First-principles data

We ran rigid-ion Morse (force field) on rhombohedral BaO₃Ti ((0001) in-plane biaxial strain of +1.5%, no out-of-plane cell relaxation) (remark: doubtful) and found that its strain energy per atom is 7.033 meV atom⁻¹ and its direction-averaged in-plane stress σ_ip (positive for tension) is 5.685 GPa. We ran PBEsol on GaBP2 (P-4m2) (+3% biaxial strain in the (001) plane, other dimensions held) and found that its strain energy per atom is 21.80 meV atom⁻¹ and its direction-averaged in-plane stress σ_ip (positive for tension) is 7.103 GPa. We ran GFN1-xTB (tight binding) on C (No. 227) (uniaxially strained by +1.6% along [001], zero transverse strain) and found that its strain energy per atom is 4.668 meV atom⁻¹ and its longitudinal stress in uniaxial tension (+) or compression (−) is 16.69 GPa. We ran PET-MAD-S 1.6 (machine-learned potential) on SrIr2 (Fd-3m) (-3% biaxial strain in the (001) plane) and found that its strain energy per atom is 20.03 meV atom⁻¹ and its direction-averaged in-plane stress σ_ip (positive for tension) is -5.816 GPa. When GaAlP2 (P3m1) (+1% biaxial strain in the (0001) plane) is calculated with GFN1-xTB (tight binding), the strain energy per atom is 2.111 meV atom⁻¹ and the direction-averaged in-plane stress σ_ip (positive for tension) is 1.515 GPa. When AlBNAs (R3m) (+1.6% biaxial strain in the (10-10) plane) is calculated with LAK, the strain energy per atom is 6.900 meV atom⁻¹ and the direction-averaged in-plane stress σ_ip (positive for tension) is 5.763 GPa. When wurtzite CSi ((0001) in-plane biaxial strain of +3%, no out-of-plane cell relaxation) is calculated with GFN1-xTB (tight binding), the strain energy per atom is 30.81 meV atom⁻¹ and the direction-averaged in-plane stress σ_ip (positive for tension) is 13.65 GPa. We ran r2SCAN on Ag (Fm-3m) (+0.75% biaxial strain in the (001) plane) (remark: doubtful: the k-mesh, or the interpolation on it, may be too coarse) and found that its strain energy per atom is -0.459 meV atom⁻¹ and its direction-averaged in-plane stress σ_ip (positive for tension) is -0.034 GPa. When B₂NP (No. 38) (uniaxially strained by -4.5% along [100], zero transverse strain) is calculated with GFN1-xTB (tight binding), the strain energy per atom is 35.00 meV atom⁻¹ and the longitudinal stress in uniaxial tension (+) or compression (−) is -24.63 GPa. We ran rigid-ion Morse (force field) on rutile O₂Sn (No. 136) ((001) in-plane biaxial strain of +1.5%, no out-of-plane cell relaxation) and found that its strain energy per atom is 7.924 meV atom⁻¹ and its direction-averaged in-plane stress σ_ip (positive for tension) is 6.780 GPa. When zinc-blende AlAs (uniaxially strained by +4.5% along [001], zero transverse strain) is calculated with GFN1-xTB (tight binding), the strain energy per atom is 11.82 meV atom⁻¹ and the longitudinal stress in uniaxial tension (+) or compression (−) is 3.835 GPa. We ran r2SCAN on ordered In₀.₅Al₀.₅P (No. 115) (uniaxial strain ∥ [100]: -3.6%) and found that its strain energy per atom is 11.24 meV atom⁻¹ and its longitudinal stress in uniaxial tension (+) or compression (−) is -4.367 GPa. We ran PBEsol on rock-salt BrNa (No. 225) ((111) in-plane biaxial strain of +3%, no out-of-plane cell relaxation) and found that its strain energy per atom is 5.074 meV atom⁻¹ and its direction-averaged in-plane stress σ_ip (positive for tension) is 1.311 GPa. When Al₂As₃B (No. 156) (shear strain of +1.2% between the [11̄00] and [0001] directions) is calculated with PBEsol, the strain energy per atom is 0.356 meV atom⁻¹ and the stress in shear is 0.473 GPa. We ran PET-OMat-S (machine-learned potential) on cubic AsB ((001) in-plane biaxial strain of +1.2%) and found that its strain energy per atom is 3.299 meV atom⁻¹ and its direction-averaged in-plane stress σ_ip (positive for tension) is 3.196 GPa. When half-Heusler ScNiSb (F-43m) (+2.25% biaxial strain in the (001) plane) is calculated with vdW-DF-cx, the strain energy per atom is 13.36 meV atom⁻¹ and the direction-averaged in-plane stress σ_ip (positive for tension) is 4.885 GPa.